First-principles data

Formula  System  Functional  Remark  Isotropic ⁶⁷Zn hyperfine coupling constant [MHz]  Principal ⁶⁷Zn hyperfine coupling constant of smallest magnitude [MHz]  ⁶⁷Zn hyperfine principal value (intermediate in magnitude) [MHz]  ⁶⁷Zn hyperfine coupling A_zz (largest-magnitude principal value) [MHz]
low-density non-crystalline InGaZnO4 (mass density 5.53 g/cm³)  Zn atom (neighbours O at 1.89 and 1.93 Å; H at 1.68 and 1.75 Å; nearest metal Ga at 3.15 Å; 1.68 Å from the defect) at an O vacancy holding two H (charge +1; as two H on metals; the missing O was bonded to 1 Ga and 2 Zn; nearest metals Zn at 1.8 Å, Ga at 2.2 Å, Zn at 2.5 Å, Zn at 3.3 Å and Ga at 3.7 Å)  LAK on r2SCAN geometries  a learned potential made the glass; the structure isn't a minimum in HSE06; the isotropic part lacks core polarization; this form is never the stable one in HSE06  -49.0  -38.8  -45.2  -63.1